DFT results

We ran r2SCAN+rVV10//rev-vdW-DF2 on the surface reaction SiH3OH_ads → SiH2OH_ads + H_ads on single-crystal Ru(10-15) (remark: the same calculation in rev-vdW-DF2 missed its lab check; it probably has a faster way to split; no saddle, as the path falls straight to the products; a reactant or product has no intact minimum) and found that its top of the proposed energy profile, with the gas-phase reactant as the zero of energy is -3.38 eV.

We ran r2SCAN+rVV10//rev-vdW-DF2 on the reaction Al(CH3CH(CH3)O)(C2H5)2* → Al(CH3CH(CH3)O)(C2H5)* + C2H5* on Al-terminated Al3Ti(110) (remark: the same calculation in rev-vdW-DF2 missed its lab check; no saddle, as the path falls straight to the products; a reactant or product has no intact minimum) and found that its top of the proposed energy profile, with the gas-phase reactant as the zero of energy is -2.17 eV.

When the surface reaction WOI4_ads → WI4_ads + O_ads on single-crystal W(110) is calculated with rev-vdW-DF2 (remark: this method missed its lab check; no saddle, as the path falls straight to the products; a reactant or product has no intact minimum; further bonds break past the saddle), the top of the proposed energy profile, with the gas-phase reactant as the zero of energy is -7.24 eV.

We ran r2SCAN+rVV10//rev-vdW-DF2 on the surface reaction Zn(C2H5)Cl_ads → Zn(C2H5)_ads + Cl_ads on single-crystal Ni(111) (remark: the same calculation in rev-vdW-DF2 missed its lab check; no saddle, as the path falls straight to the products; a reactant or product has no intact minimum) and found that its top of the proposed energy profile, with the gas-phase reactant as the zero of energy is -2.08 eV.

We ran r2SCAN+rVV10//rev-vdW-DF2 on the reaction Mo(CH2CHCH2)Cp(CO)2* → Mo(CH2CHCH2)Cp(CO)* + CO* on Mo(110) precovered with 11.4 H per nm² (supercell area of 1.75 nm²) (remark: the same calculation in rev-vdW-DF2 missed its lab check on clean surfaces' barriers; no saddle, as the path falls straight to the products) and found that its top of the proposed energy profile, with the gas-phase reactant as the zero of energy is -3.62 eV.

When Si2H6_ads → SiH3SiH2_ads + H_ads on silicon-terminated Mo5Si3(110) is calculated with r2SCAN+rVV10//rev-vdW-DF2 (remark: the same calculation in rev-vdW-DF2 missed its lab check; it probably has a faster way to split; no saddle, as the path falls straight to the products; a reactant or product has no intact minimum), the top of the proposed energy profile, with the gas-phase reactant as the zero of energy is -1.44 eV.

We ran RPBE//rev-vdW-DF2 on the reaction SiH3N(C(CH3)(NCH3))(CH3)* → SiH2N(C(CH3)(NCH3))(CH3)* + H* on Ir(111) (remark: it probably has a faster way to split; no saddle, as the path falls straight to the products; a reactant or product has no intact minimum; further bonds break past the saddle) and found that its top of the proposed energy profile, with the gas-phase reactant as the zero of energy is -1.42 eV.

When the decomposition of surface-bound RhCl(PF3)2 to surface-bound Rh(PF3)2 and Cl on Rh(111) with 10.2 coadsorbed Si atoms per nm² (supercell area of 1.57 nm²) is calculated with optB88-vdW//rev-vdW-DF2 (remark: the same calculation in rev-vdW-DF2 missed its lab check on clean surfaces' barriers; no saddle, as the path falls straight to the products), the top of the proposed energy profile, with the gas-phase reactant as the zero of energy is -3.63 eV.

We ran RPBE//rev-vdW-DF2 on the reaction Ta(N(CH3)2)5* → Ta(N(CH3)2)4* + N(CH3)2* on N-terminated ε-TaN(10-11) (remark: no saddle, as the path falls straight to the products) and found that its top of the proposed energy profile, with the gas-phase reactant as the zero of energy is 0.76 eV.

We ran r2SCAN+rVV10//rev-vdW-DF2 on iodine loss from adsorbed SiI4 (SiI4* → SiI3* + I*) on the Si/Ti-terminated C54-TiSi2(131) slab with bulk axes a < b < c (remark: the same calculation in rev-vdW-DF2 missed its lab check; it probably has a faster way to split; no saddle, as the path falls straight to the products; a reactant or product has no intact minimum) and found that its top of the proposed energy profile, with the gas-phase reactant as the zero of energy is -2.73 eV.

We ran r2SCAN+rVV10//rev-vdW-DF2 on Cl–H bond cleavage in adsorbed HCl, leaving Cl* and H*, on HfN(100) with mixed Hf/N termination (remark: the same calculation in rev-vdW-DF2 missed its lab check; probably too high; no saddle, as the path falls straight to the products; a reactant or product has no intact minimum) and found that its top of the proposed energy profile, with the gas-phase reactant as the zero of energy is -0.52 eV.

When the reaction Co(CO)3(NO)* → Co(CO)2(NO)* + CO* on Co(0001) is calculated with RPBE//rev-vdW-DF2 (remark: it probably has a faster way to split; no saddle, as the path falls straight to the products), the top of the proposed energy profile, with the gas-phase reactant as the zero of energy is -0.04 eV.

We ran optB88-vdW//rev-vdW-DF2 on the reaction RuO4* → RuO3* + O* on Al-terminated RuAl(100) precovered with 2.8 CH3CH(CH2)CH3 per nm² (1.07 nm² cell) (remark: the same calculation in rev-vdW-DF2 missed its lab check on clean surfaces' barriers; the barrier may be too high, as the path starts above the reactants' lowest state; no saddle, and the path may rise further) and found that its top of the proposed energy profile, with the gas-phase reactant as the zero of energy is -7.05 eV.

When the surface reaction SiH3I* → SiH3* + I* on the Si-terminated MnP-type RhSi(011) surface (axes b < a < c) is calculated with rev-vdW-DF2 (remark: this method missed its lab check; no saddle was found on the path), the top of the proposed energy profile, with the gas-phase reactant as the zero of energy is -0.53 eV.

When O2* -> 2 O* on Si-terminated TaSi2(10-12) is calculated with rev-vdW-DF2 (remark: this method missed its lab check; it probably has a faster way to split; no saddle, as the path falls straight to the products; a reactant or product has no intact minimum), the top of the proposed energy profile, with the gas-phase reactant as the zero of energy is -2.86 eV.

We ran optB88-vdW//rev-vdW-DF2 on the reaction CuCl* → Cu* + Cl* on Al-terminated θ-CuAl2(001) precovered with 21.9 Cu per nm² (supercell area of 1.46 nm²) (remark: the same calculation in rev-vdW-DF2 missed its lab check on clean surfaces' barriers; the layer has a lower arrangement that the search missed; the surface itself rearranges; the layer rearranges into a lower form than its reference; the layer is metastable; no saddle was found on the path; a reactant or product has no intact minimum) and found that its top of the proposed energy profile, with the gas-phase reactant as the zero of energy is -3.11 eV.

We ran r2SCAN+rVV10//rev-vdW-DF2 on ligand loss from Mo(N(CH3)2)4* to give Mo(N(CH3)2)3* and N(CH3)2* on silicon-terminated Mo3Si(110) (remark: the same calculation in rev-vdW-DF2 missed its lab check; no saddle was found on the path) and found that its top of the proposed energy profile, with the gas-phase reactant as the zero of energy is -1.15 eV.

We ran optB88-vdW//rev-vdW-DF2 on the loss of one H atom from adsorbed Si3H8 to the Co/Si-terminated CoSi(100) surface, leaving SiH3SiHSiH3* and H* (remark: the same calculation in rev-vdW-DF2 missed its lab check; it probably has a faster way to split; no saddle was found on the path) and found that its top of the proposed energy profile, with the gas-phase reactant as the zero of energy is -2.84 eV.

We ran r2SCAN+rVV10//rev-vdW-DF2 on the surface reaction BH2I_ads → BH2_ads + I_ads on single-crystal Cu(111) (remark: the same calculation in rev-vdW-DF2 missed its lab check; no saddle, as the path falls straight to the products; a reactant or product has no intact minimum) and found that its top of the proposed energy profile, with the gas-phase reactant as the zero of energy is -1.85 eV.

We ran optB88-vdW//rev-vdW-DF2 on the reaction AlCpI2* → AlCpI* + I* on Al/Co-terminated CoAl(110) (remark: the same calculation in rev-vdW-DF2 missed its lab check; close to its periodic image, so may depend on the cell's size; the barrier may be far too high, as the path may not begin at the reactant's lowest pose; no saddle was found on the path) and found that its top of the proposed energy profile, with the gas-phase reactant as the zero of energy is -3.44 eV.

We ran RPBE//rev-vdW-DF2 on the elementary step SiBr2I2* → SiBr2I* + I* on Si-terminated MoSi2(10-11) (hexagonal phase) (remark: the surface itself rearranges; no saddle, as the path falls straight to the products) and found that its top of the proposed energy profile, with the gas-phase reactant as the zero of energy is 0.69 eV.

We ran r2SCAN+rVV10//rev-vdW-DF2 on the reaction Al(dmap)I2* → Al(dmap)I* + I* on Al/Ni-terminated NiAl(110) (dmap: 1-dimethylamino-2-propoxide) (remark: the same calculation in rev-vdW-DF2 missed its lab check; the barrier may be far too high, as the path may not begin at the reactant's lowest pose; the path may not begin at the reactant's pose; no saddle was found on the path) and found that its top of the proposed energy profile, with the gas-phase reactant as the zero of energy is -1.11 eV.

When the reaction Cl2* → 2 Cl* on Si-terminated NiSi2(111) is calculated with r2SCAN+rVV10//rev-vdW-DF2 (remark: the same calculation in rev-vdW-DF2 missed its lab check; no saddle, as the path falls straight to the products; a reactant or product has no intact minimum), the top of the proposed energy profile, with the gas-phase reactant as the zero of energy is -0.70 eV.

We ran RPBE//rev-vdW-DF2 on the reaction SiH2I2* → SiHI2* + H* on Si-terminated ZrSi2(021) (axes c < a < b) (remark: no saddle, as the path falls straight to the products; further bonds break past the saddle) and found that its top of the proposed energy profile, with the gas-phase reactant as the zero of energy is 0.42 eV.